Q: What does r2SCAN+rVV10 give for a tungsten vacancy near the interface of amorphous HfO2 on monolayer WS2 (interface 2, 3.1 Å into the single-layer WS2, bonded to 6 S) (remark: one site in one model; includes a wider rearrangement of the stack; not converged with the cell's size; the same calculation in HSE06 missed its lab check)?
A: The defect level (+3/+2) above the valence band edge of monolayer WS2 is 0.17 eV.